compound; space group; functional; result
ScY₂Na₃S₆; C2/m, monoclinic; HSE06; "calculated least direct gap 3.49 eV; calculated band gap with spin-orbit coupling 3.05 eV"
CuTlSbBr₆; C2, monoclinic; r2SCAN+U+rVV10; "calculated least direct gap 0.47 eV; calculated band gap with spin-orbit coupling 0.39 eV"
C₂₂H₃₄Co₂N₂O₂₀; P1̄, triclinic; r2SCAN+rVV10; calculated least direct gap 1.69 eV
PaRbOBr₄; C2/m, monoclinic; HSE06; "calculated least direct gap 3.88 eV; calculated band gap with spin-orbit coupling 3.49 eV; calculated least direct gap with spin-orbit coupling 3.67 eV"
AuCuO₂; I4₁22, tetragonal; HSE06; calculated least direct gap 0.93 eV
Ag₂SrTe₂; Pnma, orthorhombic; r2SCAN+rVV10; "calculated least direct gap 1.09 eV; calculated band gap with spin-orbit coupling 0.97 eV"
C₁₂H₁₄N₄O₄; Fdd2, orthorhombic; r2SCAN+rVV10; calculated least direct gap 3.21 eV
Sr2CaUS6; P21/c; HSE06; "calculated least direct gap 2.36 eV; calculated band gap with spin-orbit coupling 2.11 eV; calculated least direct gap with spin-orbit coupling 2.11 eV"
2Ha-tantalum(IV) selenide; -; HSE06; calculated least direct gap 0.52 eV
Pt₃FeKO₈; Cm, monoclinic; HSE06; "calculated least direct gap 2.89 eV; calculated band gap with spin-orbit coupling 2.84 eV"
Sr2CaSb2; P-3m1; HSE06; "calculated least direct gap 1.19 eV; calculated band gap with spin-orbit coupling 0.86 eV; calculated least direct gap with spin-orbit coupling 1.16 eV"
VInBeF₆; P1, triclinic; HSE06; calculated least direct gap 2.99 eV